calcium-doped ZrO2 in the polar Pca2_1 phase, Ca on 3.12% of cation sites with compensating V_O on 1.56% of O sites, (001) film under 0% biaxial strain, one quasirandom Zr31CaO63 supercell, lowest of the unconstrained polarization-reversal paths found, 32 f.u. reversed by HSE06 on r2SCAN+rVV10 geometries => calculated band gap Eg (at the transition state) 5.5 eV